ordered Sn0.5Si0.5O2 (P1); vdW-DF-C09 (remark: doubtful: it includes the strain energy of another functional's geometry); energy relative to the composition-weighted average of SnO2 and SiO2 in their I-4 forms 2.022 meV/atom